First-principles data

Compound  Symmetry  System  Method  Remark  Result  observed
In₂Ga₆TeSe₇  P3m1  applied [11̄00]–[0001] shear of +3.6%  PBE+D3(BJ)  -  harmonic average of the effective mass of holes over crystal directions 0.145 m_0; E_strain 0.966 meV per atom; shear stress σ_s 0.282 GPa  -
Li3VTe3S  R3m  -  GGA-PBE  -  harmonic average of the effective mass of holes over crystal directions 0.971 m_0; Hill-averaged shear modulus G_H 3.69 GPa; modulus of elasticity (Hill average) 9.64 GPa; elastic stiffness coefficient c11 11.93 GPa; elastic stiffness coefficient c12 4.40 GPa  -
LiBiO₃ (lithium bismuthate)  R3̄  -  r²SCAN  doubtful  harmonic average of the effective mass of holes over crystal directions 3.613 m_0  -
Ga4Al2P3As3  P-4m2  -  GGA-PBE  -  harmonic average of the effective mass of holes over crystal directions 0.179 m_0  -
Li4AsH  I41/a  -  revPBE  -  harmonic average of the effective mass of holes over crystal directions 0.955 m_0  -
cubic zirconia  Fm3̄m  -  LDA  -  harmonic average of the effective mass of holes over crystal directions 0.706 m_0  -
LaScGa₂O₆  P4/mmm  -  GGA-PBEsol  doubtful  harmonic average of the effective mass of holes over crystal directions 1.165 m_0  -
HfPbSi₂O₈  Imm2  at 5 GPa  GGA-PBEsol  -  harmonic average of the effective mass of holes over crystal directions 1.627 m_0  -
CSi11  C2  -  GGA-PBE  -  harmonic average of the effective mass of holes over crystal directions 0.248 m_0  -
Mg4CdTe5  R3m  -  r²SCAN  -  harmonic average of the effective mass of holes over crystal directions 0.426 m_0  -
Al₄Se₃S  P3m1  -  PBEsol+D3(BJ)  -  harmonic average of the effective mass of holes over crystal directions 0.447 m_0  -
Mg₂SnO₄ (magnesium orthostannate)  Pbam  -  GGA-PBEsol  -  harmonic average of the effective mass of holes over crystal directions 1.570 m_0  -
BaSrHf2O6  Fm-3m  -  mBJ  doubtful: the cell's symmetry or starting geometry may have kept it from a lower structure  harmonic average of the effective mass of holes over crystal directions 1.481 m_0  -
LaScO₃ (lanthanum scandate)  C2/m  -  rSCAN  -  harmonic average of the effective mass of holes over crystal directions 1.704 m_0  -
Sr₂HfTiO₆  Amm2  -2.4% biaxial strain in (001), no Poisson relaxation  GGA-PBE  doubtful  harmonic average of the effective mass of holes over crystal directions 1.286 m_0  -
CuAsF₄  R3̄m  fixed CuSbF₄ cell  GGA-PBE  doubtful  harmonic average of the effective mass of holes over crystal directions 7.287 m_0  -
HfSiC2  R3m  +0.5% uniaxial strain along [1-100]  GGA-PBEsol  doubtful  harmonic average of the effective mass of holes over crystal directions 1.107 m_0  -
α-lithium metaborate  -  at 6 GPa  GGA-PBEsol  doubtful  harmonic average of the effective mass of holes over crystal directions 2.338 m_0  -
wurtzite silicon carbide  -  +1.6% biaxial strain in (101̄0), no Poisson relaxation  GGA-PBEsol  -  harmonic average of the effective mass of holes over crystal directions 0.658 m_0; E_strain 8.466 meV per atom; average of the two in-plane principal stresses (tension taken as positive) 8.729 GPa  unstrained SiC (4H, P63mc): hole mass = 1 m_e (density-of-states)
MgZnSe₂  P3m1  -  GGA-PBE  -  harmonic average of the effective mass of holes over crystal directions 0.347 m_0; Hill-averaged shear modulus G_H 19.37 GPa; modulus of elasticity (Hill average) 51.42 GPa; ΔE relative to R3m 0.52 meV per atom; Poisson's ratio ν_H in the Hill approximation 0.328  -
Li3PO4  Pnma  -1% biaxial strain in the (001) plane  GGA-PBEsol  doubtful  harmonic average of the effective mass of holes over crystal directions 3.637 m_0  -
KLiZrS₃  Cmcm  -  GGA-PBE  -  harmonic average of the effective mass of holes over crystal directions 0.484 m_0  -
InAl₂PAs₂  I4̄m2  at 1 GPa  GGA-PBE  -  harmonic average of the effective mass of holes over crystal directions 0.212 m_0  -
CdHgBr₄  P4̄m2  -  PBEsol+D3(BJ)  -  harmonic average of the effective mass of holes over crystal directions 0.587 m_0  -
Ga₂AlBN₄  Cm  -  GGA-PBEsol  -  harmonic average of the effective mass of holes over crystal directions 0.704 m_0  -
Ge₃Si₃N₈  R3̄m  +1.5% biaxial strain in (0001), no Poisson relaxation  GGA-PBE  -  harmonic average of the effective mass of holes over crystal directions 0.844 m_0; E_strain 7.890 meV per atom; average of the two in-plane principal stresses (tension taken as positive) 9.474 GPa  -
MoWTe4  C2/m  -1% uniaxial strain along [010]  rVV10  doubtful  harmonic average of the effective mass of holes over crystal directions 1.504 m_0  -
SrMg2Bi2  P-3m1  -  TPSS  -  harmonic average of the effective mass of holes over crystal directions 0.109 m_0  -
ZrSn₄S₈Se₂  P3m1  (0001) biaxial strain, ε = +0.5%  LDA  -  harmonic average of the effective mass of holes over crystal directions 0.806 m_0  -
SnGe₃Si₂N₈  Pm  (001) biaxial strain, ε = +1.5%  PBE+D3(BJ)  -  harmonic average of the effective mass of holes over crystal directions 1.845 m_0; E_strain 4.410 meV per atom; average of the two in-plane principal stresses (tension taken as positive) 3.733 GPa  -
Sn₂SSe₃  C2  -  GGA-PBEsol  -  harmonic average of the effective mass of holes over crystal directions 0.385 m_0  -
Ga₂AlPAs₂  Imm2  -  PBEsol+D3  -  harmonic average of the effective mass of holes over crystal directions 0.149 m_0  -